amorphous InGaZnO4 generated with a cooling rate of 3 K/ps, In atom (bonded to 4 O and 1 H; to 5 O without the defect; 1.93 Å from the defect) at an O vacancy with one H 2.2 Å away (charge -1; as H on metal; the missing O was bonded to 1 In, 1 Ga and 2 Zn; the metals nearest to the vacant site are Ga at 1.7 Å, Zn at 1.8 Å, Zn at 2.3 Å, In at 2.4 Å and Zn at 2.9 Å); r2SCAN (remark: such values missed their lab check, which had only other elements; a learned potential made the glass; metals trap two of the electrons, and in HSE06 such forms are almost never as stable as charge +1); quadrupole coupling constant C_Q of ¹¹⁵In: 247 MHz; quadrupolar asymmetry: 0.29
amorphous 3:2:1 indium-gallium-zinc oxide, In atom (neighbours O at 2.13, 2.13, 2.14, 2.16, 2.17 and 2.35 Å; nearest metal Ga at 2.98 Å; 2.5 Å from the defect) at interstitial H (charge +1; as a hydroxyl; nearest metals In at 2.5 Å, In at 2.5 Å, In at 2.6 Å, In at 3.1 Å and Ga at 3.3 Å); HSE06 on r²SCAN geometries (remark: such values missed their lab check, which had only other elements; a learned potential made the glass); quadrupole coupling constant C_Q of ¹¹⁵In: 192 MHz; quadrupolar asymmetry: 0.25
In-Zn-O in the amorphous phase (In:Zn at. ratio 1:2), In atom (bonded to 5 O; 3.26 Å from the defect) at an O vacancy (charge +2; the missing O was bonded to 1 In and 3 Zn; nearest metals Zn at 1.6 Å, Zn at 2.2 Å, Zn at 2.2 Å, In at 3.2 Å and In at 3.3 Å); HSE06 on r²SCAN geometries (remark: such values missed their lab check, which had only other elements; a learned potential made the glass; includes a lasting rearrangement of the glass); quadrupole coupling constant C_Q of ¹¹⁵In: 324 MHz
amorphous In-Zn oxide (In:Zn = 2:1), In atom (bonded to 6 O at 2.14 to 2.40 Å), defect-free, quenched sample 7; LAK on r²SCAN geometries (remark: such values missed their lab check, which had only other elements; a learned potential made the glass); quadrupole coupling constant C_Q of ¹¹⁵In: 168 MHz
In-Zn-O in the amorphous phase (In:Zn at. ratio 1:5), In atom (bonded to 6 O at 2.16 to 2.31 Å), undefected host, quenched structure no. 3; LAK on r²SCAN geometries (remark: such values missed their lab check, which had only other elements; a learned potential made the glass); quadrupole coupling constant C_Q of ¹¹⁵In: 168 MHz
amorphous In-Ga-Zn oxide (In:Ga:Zn = 2:1:2), In atom (bonded to 6 O at 2.12 to 2.31 Å), defect-free, quenched sample 6; r²SCAN with semicore states (remark: such values missed their lab check, which had only other elements; a learned potential made the glass); quadrupole coupling constant C_Q of ¹¹⁵In: -108 MHz
amorphous 1:1:2 indium-gallium-zinc oxide, In atom (bonded to 6 O; 3.81 Å from the defect) at an O vacancy (charge +2; the missing O was bonded to 2 In and 2 Zn; nearest metals Zn at 2.3 Å, In at 2.3 Å, In at 2.4 Å, Zn at 2.9 Å and Zn at 3.2 Å); r2SCAN (remark: such values missed their lab check, which had only other elements; a learned potential made the glass; includes a lasting rearrangement of the glass; the sign means little, as η is near 1); quadrupole coupling constant C_Q of ¹¹⁵In: 148 MHz; quadrupolar asymmetry: 0.93
In-Ga-O in the amorphous phase (In:Ga at. ratio 1:1), In atom (bonded to 6 O; 2.78 Å from the defect) at interstitial H (charge -1; as a hydroxyl; nearest metals In at 2.4 Å, Ga at 2.6 Å, In at 2.8 Å, Ga at 3.1 Å and Ga at 3.3 Å); HSE06 on r²SCAN geometries (remark: such values missed their lab check, which had only other elements; a learned potential made the glass; metals trap two of the electrons, and in HSE06 such forms are almost never as stable as charge +1); quadrupole coupling constant C_Q of ¹¹⁵In: -225 MHz
amorphous 4:1:1 indium-gallium-zinc oxide, In atom (bonded to 6 O; to 5 O without the defect; 3.92 Å from the defect) at an O vacancy holding one H (charge +1; as H on metal; the missing O was bonded to 4 In; nearest metals In at 2.1 Å, In at 2.2 Å, In at 2.3 Å, In at 2.8 Å and In at 3.8 Å); r2SCAN (remark: such values missed their lab check, which had only other elements; a learned potential made the glass); quadrupole coupling constant C_Q of ¹¹⁵In: 214 MHz; quadrupolar asymmetry: 0.89
amorphous 10:1:1 indium-gallium-zinc oxide, In atom (bonded to 5 O; to 6 O without the defect; 2.82 Å from the defect) at interstitial H (charge +1; as a hydroxyl; nearest metals Zn at 2.5 Å, In at 2.8 Å, In at 2.9 Å, In at 3.0 Å and In at 3.0 Å); LAK on r²SCAN geometries (remark: such values missed their lab check, which had only other elements; a learned potential made the glass; the structure isn't a minimum in HSE06; includes a lasting rearrangement of the glass); quadrupole coupling constant C_Q of ¹¹⁵In: 266 MHz
amorphous 2:3:1 indium-gallium-zinc oxide, In atom (bonded to 5 O at 2.05 to 2.42 Å), undefected host, quenched structure no. 4; LAK on r²SCAN geometries (remark: such values missed their lab check, which had only other elements; a learned potential made the glass); quadrupole coupling constant C_Q of ¹¹⁵In: 315 MHz
In2O3 in the amorphous phase, In atom (bonded to 6 O; 3.68 Å from the defect) at an O vacancy with one H 2.8 Å away (charge -1; as H on metal; the missing O was bonded to 4 In; the metals nearest to the vacant site are In at 1.8 Å, In at 2.1 Å, In at 2.1 Å, In at 2.6 Å and In at 3.7 Å); r2SCAN (remark: such values missed their lab check, which had only other elements; a learned potential made the glass; it may ionize in a larger cell; metals trap two of the electrons, and in HSE06 such forms are almost never as stable as charge +1); quadrupole coupling constant C_Q of ¹¹⁵In: 291 MHz; quadrupolar asymmetry: 0.33
amorphous 3:1:1 indium-gallium-zinc oxide, In atom (with a share of the trapped electrons; neighbours O at 2.15, 2.15, 2.21, 2.26 and 2.29 Å; nearest metal Ga at 3.02 Å; 2.08 Å from the defect) at an O vacancy (charge 0; the missing O was bonded to 4 In; nearest metals In at 1.8 Å, In at 2.1 Å, In at 2.4 Å, In at 2.6 Å and In at 3.8 Å); r2SCAN (remark: such values missed their lab check, which had only other elements; a learned potential made the glass); quadrupole coupling constant C_Q of ¹¹⁵In: 116 MHz; quadrupolar asymmetry: 0.34
amorphous 1:4:1 indium-gallium-zinc oxide, In atom (bonded to 5 O; 2.91 Å from the defect) at interstitial H (charge -1; as a hydroxyl; nearest metals Ga at 2.5 Å, Ga at 2.5 Å, Ga at 2.7 Å, Ga at 2.9 Å and Zn at 2.9 Å); LAK on r²SCAN geometries (remark: such values missed their lab check, which had only other elements; a learned potential made the glass; metals trap two of the electrons, and in HSE06 such forms are almost never as stable as charge +1; includes a lasting rearrangement of the glass); quadrupole coupling constant C_Q of ¹¹⁵In: -237 MHz
amorphous In-Ga oxide (In:Ga = 3:1), In atom (bonded to 6 O at 2.06 to 2.38 Å), defect-free, quenched sample 7; r²SCAN with semicore states (remark: such values missed their lab check, which had only other elements; a learned potential made the glass); quadrupole coupling constant C_Q of ¹¹⁵In: -323 MHz
amorphous 5:1:3 indium-gallium-zinc oxide, In atom (bonded to 6 O; 2.78 Å from the defect) at an O vacancy with one H 3.0 Å away (charge -1; as H on metal; the missing O was bonded to 1 Ga and 2 Zn; the metals nearest to the vacant site are Ga at 1.6 Å, Zn at 1.7 Å, Zn at 2.0 Å, Zn at 3.0 Å and Zn at 3.2 Å); r2SCAN (remark: such values missed their lab check, which had only other elements; a learned potential made the glass; it may ionize in a larger cell; metals trap two of the electrons, and in HSE06 such forms are almost never as stable as charge +1); quadrupole coupling constant C_Q of ¹¹⁵In: -207 MHz; quadrupolar asymmetry: 0.13
amorphous In-Zn oxide (In:Zn = 1:1), In atom (bonded to 6 O; 3.75 Å from the defect) at an O vacancy holding one H (charge +1; as H on metal; the missing O was bonded to 2 In and 2 Zn; nearest metals Zn at 1.9 Å, In at 2.1 Å, Zn at 2.6 Å, In at 3.0 Å and In at 3.6 Å); HSE06 on r²SCAN geometries (remark: such values missed their lab check, which had only other elements; a learned potential made the glass); quadrupole coupling constant C_Q of ¹¹⁵In: 158 MHz
amorphous 1:2:1 indium-gallium-zinc oxide, In atom (bonded to 6 O; 3.88 Å from the defect) at an O vacancy holding one H (charge +1; as H on metal; the missing O was bonded to 1 In and 2 Ga; nearest metals Ga at 1.7 Å, In at 2.7 Å, Ga at 2.9 Å, Ga at 3.0 Å and Zn at 3.1 Å); LAK on r²SCAN geometries (remark: such values missed their lab check, which had only other elements; a learned potential made the glass); quadrupole coupling constant C_Q of ¹¹⁵In: -123 MHz
amorphous In-Zn oxide (In:Zn = 5:1), In atom (bonded to 5 O; 2.97 Å from the defect) at an O vacancy (charge +2; the missing O was bonded to 4 In; nearest metals In at 2.2 Å, In at 2.2 Å, In at 2.4 Å, In at 2.4 Å and In at 3.0 Å); LAK on r²SCAN geometries (remark: such values missed their lab check, which had only other elements; a learned potential made the glass); quadrupole coupling constant C_Q of ¹¹⁵In: 173 MHz
amorphous 2:1:1 indium-gallium-zinc oxide, In atom (bonded to 4 O; 3.14 Å from the defect) at interstitial H (charge -1; as a hydroxyl; nearest metals Zn at 2.6 Å, In at 2.7 Å, In at 3.0 Å, In at 3.1 Å and In at 3.1 Å); HSE06 on r²SCAN geometries (remark: such values missed their lab check, which had only other elements; a learned potential made the glass; metals trap two of the electrons, and in HSE06 such forms are almost never as stable as charge +1; includes a lasting rearrangement of the glass); quadrupole coupling constant C_Q of ¹¹⁵In: 279 MHz
amorphous In-Ga oxide (In:Ga = 2:1), In atom (bonded to 5 O and 1 H; to 6 O without the defect; 2.16 Å from the defect) at an O vacancy holding one H (charge +1; as H on metal; the missing O was bonded to 2 In and 2 Ga; nearest metals Ga at 2.0 Å, In at 2.0 Å, In at 2.2 Å, Ga at 2.5 Å and Ga at 3.7 Å); LAK on r²SCAN geometries (remark: such values missed their lab check, which had only other elements; a learned potential made the glass); quadrupole coupling constant C_Q of ¹¹⁵In: -184 MHz
amorphous In-Ga oxide (In:Ga = 1:2), In atom (bonded to 6 O; 3.88 Å from the defect) at an O vacancy (charge +2; the missing O was bonded to 1 In and 2 Ga; nearest metals Ga at 2.1 Å, In at 2.1 Å, Ga at 2.2 Å, Ga at 2.6 Å and Ga at 3.4 Å); LAK on r²SCAN geometries (remark: such values missed their lab check, which had only other elements; a learned potential made the glass); quadrupole coupling constant C_Q of ¹¹⁵In: 102 MHz
amorphous 3:1:2 indium-gallium-zinc oxide, In atom (with a share of the trapped electrons; neighbours O at 2.15, 2.16, 2.22 and 2.22 Å; nearest metal In at 2.73 Å; 2.15 Å from the defect) at an O vacancy holding one H (charge -1; as H on metal; the missing O was bonded to 3 In and 1 Ga; nearest metals In at 2.0 Å, Ga at 2.1 Å, In at 2.2 Å, In at 2.2 Å and Zn at 3.3 Å); r2SCAN (remark: such values missed their lab check, which had only other elements; a learned potential made the glass; it may ionize in a larger cell; metals trap two of the electrons, and in HSE06 such forms are almost never as stable as charge +1); quadrupole coupling constant C_Q of ¹¹⁵In: -248 MHz; quadrupolar asymmetry: 0.57
In-Zn-O in the amorphous phase (In:Zn at. ratio 1:3), In atom (bonded to 5 O; to 6 O without the defect; 2.34 Å from the defect) at an O vacancy holding one H (charge -1; as H on metal; the missing O was bonded to 2 In and 2 Zn; nearest metals Zn at 2.1 Å, In at 2.2 Å, In at 2.3 Å, Zn at 2.8 Å and Zn at 3.0 Å); r2SCAN (remark: such values missed their lab check, which had only other elements; a learned potential made the glass; it may ionize in a larger cell; metals trap two of the electrons, and in HSE06 such forms are almost never as stable as charge +1); quadrupole coupling constant C_Q of ¹¹⁵In: 258 MHz; quadrupolar asymmetry: 0.30
In-Ga-O in the amorphous phase (In:Ga at. ratio 1:5), In atom (with a share of the trapped electrons; neighbours O at 2.09, 2.11, 2.25 and 2.33 Å; nearest metal Ga at 2.63 Å; 2.56 Å from the defect) at interstitial H (charge -1; as a hydroxyl; nearest metals Ga at 2.4 Å, In at 2.6 Å, Ga at 2.6 Å, Ga at 2.9 Å and In at 3.2 Å); LAK on r²SCAN geometries (remark: such values missed their lab check, which had only other elements; a learned potential made the glass; metals trap two of the electrons, and in HSE06 such forms are almost never as stable as charge +1; includes a lasting rearrangement of the glass); quadrupole coupling constant C_Q of ¹¹⁵In: 439 MHz; quadrupolar asymmetry: 0.16
amorphous In-Ga-Zn oxide (In:Ga:Zn = 2:1:3), In atom (bonded to 5 O; 3.34 Å from the defect) at interstitial H (charge -1; as H on metal; nearest metals Zn at 1.7 Å, Ga at 1.8 Å, In at 2.6 Å, Ga at 3.0 Å and Zn at 3.0 Å); LAK on r²SCAN geometries (remark: such values missed their lab check, which had only other elements; a learned potential made the glass; usually not the lowest form at this charge); quadrupole coupling constant C_Q of ¹¹⁵In: 217 MHz
amorphous 1:3:6 indium-gallium-zinc oxide, In atom (bonded to 5 O; 2.75 Å from the defect) at an O vacancy with one H 2.4 Å away (charge -1; as H on metal; the missing O was bonded to 2 In, 1 Ga and 1 Zn; the metals nearest to the vacant site are In at 1.7 Å, Ga at 1.9 Å, Zn at 2.3 Å, In at 2.6 Å and Zn at 3.4 Å); r2SCAN (remark: such values missed their lab check, which had only other elements; a learned potential made the glass; it may ionize in a larger cell; metals trap two of the electrons, and in HSE06 such forms are almost never as stable as charge +1); quadrupole coupling constant C_Q of ¹¹⁵In: 206 MHz; quadrupolar asymmetry: 0.62
amorphous In-Ga-Zn oxide (In:Ga:Zn = 5:1:6), In atom (bonded to 5 O and 1 H; to 5 O without the defect; 2.05 Å from the defect) at an O vacancy holding one H (charge +1; as H on metal; the missing O was bonded to 2 In and 2 Zn; nearest metals In at 1.8 Å, In at 2.1 Å, Zn at 2.4 Å, Zn at 2.7 Å and Zn at 2.9 Å); r2SCAN (remark: such values missed their lab check, which had only other elements; a learned potential made the glass; includes a lasting rearrangement of the glass); quadrupole coupling constant C_Q of ¹¹⁵In: 191 MHz; quadrupolar asymmetry: 0.38